First-principles data

r²SCAN+U shifted to the HSE06 gap predicts that cubic Er$_{2}$V$_{2}$O$_{7}$ (Fd$\bar{3}$m, no. 227) has an α$_{direct}$ at λ = 589 nm of 0.00 per μm and an ideal solar cell efficiency for a 0.5 μm thick absorber with direct absorption only of 6.6 %. DFT (r2SCAN) gives tetragonal ordered ZrPtCuIn$_{0.5}$Al$_{0.5}$ (P$\bar{4}$m2, no. 115) an unscreened Drude plasma frequency ħω_p of 2.92 eV, a lowest of the three principal unscreened plasma energies of 2.83 eV, a first (lowest) plasmon energy of 14.18 eV, an opaque-surface solar absorptance α$_{sol}$ of 49 %, a daylight transmittance of a 10 nm film of 30 % and a spectral width of the hyperbolic regime of 0.00 eV.